Simulation summary

When trigonal Sr₂Ca₄La(11-20) (P3m1, trigonal) (film thickness 7.8 Å) is calculated with MACE-MPA-0 (machine-learned potential), the surface energy is 0.4 J/m².
We ran hybrid DFT (HSE06) on the (11-20) surface of YbHgSn (P63mc) (9.6 Å film) (remark: doubtful: it includes the strain energy of another functional's geometry) and found that its surface energy is 0.8 J/m².
When hexagonal CrPdP (P-62m, hexagonal) is calculated with PBEsol+DMFT, the largest lasting moment of a d shell in the paramagnet is 3.251 μB and the largest instantaneous moment of a d shell is 3.548 μB.
When tetragonal ScPt₅P (P4/mmm, tetragonal) is calculated with DFT (r2SCAN), the lattice constant a is 3.965 Å and the lattice constant c is 6.919 Å.
We ran r²SCAN+rVV10 on a 2D sheet of orthorhombic ordered SnS₀.₅Se₀.₅ (Pmc2₁, orthorhombic) (4 monolayers) and found that its cleavage energy is 0.5 J/m².
When orthorhombic Zr₅C₄N(010) (Immm, orthorhombic) (film thickness 7.0 Å) is calculated with DFT (r2SCAN), the density of states within about 0.2 eV of the Fermi level is 0.199 states/eV per atom.
We ran DFT (PBEsol) on rhombohedral KLi₂AsBr₆ (R-3, rhombohedral) and found that its elastic constant C13 is 5.95 GPa, its elastic constant C33 is 18.19 GPa, its elastic constant C44 is 4.74 GPa, its Poisson's ratio (Hill average) is 0.265, its longitudinal speed of sound in a polycrystal is 2.664 km/s and its transverse speed of sound in a polycrystal is 1.507 km/s.
When a 2D sheet of monoclinic In₄Ga₂Te₃Se₃ (Cm, monoclinic) (1-layer-thick film) is calculated with SOGGA, the calculated smallest direct gap is 1.073 eV.
When Si_{In} (site 1 of 2) in rhombohedral ordered In₀.₅Ga₀.₁₂₅Al₀.₃₇₅Sb (R3m, rhombohedral) (site fraction 1/8) is calculated with hybrid DFT (HSE06), the calculated widest gap near the Fermi level is 0.430 eV and the calculated gap between filled and empty levels is 0.000 eV.
When Al substituting for Ga (next to 2 Co and 3 Ga) in LaCoGa6 (P4/mmm) (1 in 24) is calculated with hybrid DFT (HSE06), the substitution energy is -0.2 eV.
We ran r²SCAN+rVV10 on rhombohedral Ce₅Fe₂B₆ (R-3m, rhombohedral) and found that its density of states within about 0.4 eV of the Fermi level is 0.956 states/eV per atom.
When tetragonal Nb₃Ge₂ (P4/mbm, tetragonal) is calculated with PET-OMat-S (machine-learned potential), the elastic constant C44 is 97.21 GPa, the Poisson's ratio (Hill average) is 0.339, the longitudinal speed of sound in a polycrystal is 5.578 km/s, the transverse speed of sound in a polycrystal is 2.751 km/s and the elastic Debye temperature is 357.5 K.
When monoclinic LaCu₂F₆(110) (C2/m, monoclinic) (film thickness 14.7 Å) is calculated with DFT (r2SCAN), the work function is 4.7 eV.
When the (10-10) surface of NiAs-type BaO (P63/mmc) (9.7 Å film) is calculated with DFT (PBEsol), the surface energy is 0.6 J/m².
When the (010) surface of BaSr5O6 (C2/m) (16.5 Å film) is calculated with DFT (PBEsol), the ionization potential is 3.1 eV.
We ran r²SCAN+SOC on hexagonal Li₂IrSi₃(10-10) (P6₃/mmc, hexagonal) (film thickness 8.6 Å) and found that its work function is 3.9 eV.
We ran EAM (force field) on orthorhombic Pd₅Ni₄ (Immm, orthorhombic) and found that its bulk modulus is 160 GPa.
When Sb substituting for S (site 3 of 5) in Hf4NbS10 (C2/m) (1 in 30) is calculated with r²SCAN+D3(BJ), the lattice constant a is 13.43 Å, the lattice constant b is 3.593 Å, the lattice constant c is 13.77 Å, the mean distance from the doped site to its 3 nearest neighbours is 2.845 Å and the change in volume per atom is 1.989 %.
When tetragonal TiTa(001) (P4/nmm, tetragonal) (film thickness 12.9 Å) is calculated with DFT (PBEsol), the calculated band gap is 0.0 eV.
We ran DFT (r2SCAN) on monoclinic Zr₃Ti₂TaN₆(010) (C2/m, monoclinic) (film thickness 14.0 Å) and found that its density of states within about 0.2 eV of the Fermi level is 0.419 states/eV per atom.
When orthorhombic CN(010) (Pnnm, orthorhombic) (film thickness 7.9 Å) is calculated with r²SCAN+D3(BJ) (remark: doubtful: it includes the strain energy of another functional's geometry), the surface energy is 2.4 J/m².
When triclinic Hf₄Zr₃ScAl₁₂ (P1, triclinic) is calculated with DFT (PBEsol), the volume is 18 Å³ per atom.
When Y_{Ba} in orthorhombic Ba₂CuO₃ (Immm, orthorhombic) (doped with 25% yttrium) is calculated with DFT (r2SCAN), the lattice constant a is 3.650 Å, the lattice constant b is 4.113 Å, the lattice constant c is 13.35 Å, the mean distance from the doped site to its 7 nearest neighbours is 2.516 Å and the change in volume per atom is -1.916 %.
We ran DFT (r2SCAN) on Cs5CuAs2 (R-3m) and found that its volume is 39 Å³ per atom.
When AuCu2In4 (C2/m) is calculated with DFT (r2SCAN), the volume is 21 Å³ per atom.
When orthorhombic Cd₂HgTe₃(100) (Pmn2₁, orthorhombic) (film thickness 4.6 Å) is calculated with DFT (r2SCAN), the ionization potential is 5.5 eV.
We ran r²SCAN+rVV10 on tetragonal Ni₅Cu(110) (P4/mmm, tetragonal) (film thickness 3.5 Å) and found that its net moment is 0.6 μB per atom.
We ran DFT (r2SCAN) on tetragonal Gd₂CoAl₄Ge₂ (I4/mmm, tetragonal) and found that its volume is 19 Å³ per atom.
When orthorhombic Pt₂Co₃Cu₃ (C222, orthorhombic) is calculated with EAM (force field), the shear modulus (Hill average) is 54.91 GPa, the Young's modulus (Hill average) is 149.3 GPa, the highest zone-centre vibration of the computed cell is 277.6 cm⁻¹, the Poisson's ratio (Hill average) is 0.359, the longitudinal speed of sound in a polycrystal is 4.345 km/s and the transverse speed of sound in a polycrystal is 2.036 km/s.
When monoclinic ordered CuCNTe₀.₂₅Se₀.₂₅S₀.₅ (Cm, monoclinic) is calculated with MACE-MPA-0 (machine-learned potential), the energy of formation is 0.2 eV per atom.
We ran r²SCAN+D3(BJ) on a sheet of Pt3TeSe5 (R3) (1 layer) and found that its mean distance to the nearest neighbour is 2.526 Å, its height between the outermost atoms is 2.797 Å and its lattice constant a is 6.465 Å.
We ran hybrid DFT (HSE06) on Pt6Ge3Si (C2/m) and found that its density of states within about 0.4 eV of the Fermi level is 0.290 states/eV per atom.